cubic Y2O3 [Ia-3], Sn on Y's site, on the Y site with 6 O neighbours at a mean 2.28 Å, net spin 1 μB at charge 0 and 0 μB at charge -1 / DD-r²SCAN (remark: one charge is never the lowest (negative U)) / mass-weighted atomic displacement between the relaxed 0 and -1 charge states: 2.75 amu^½ Å / maximum atomic displacement between charge states 0 and -1: 0.30 Å